crystal; space group; theory; result
CuOF; Pna21; LDA; total magnetic moment per atom 0.00 Bohr magnetons per atom
Ti4Pt5Pd; P4/mmm; HSE06; electronic density of states near the Fermi level (within about 0.2 eV) 0.763 states/eV per atom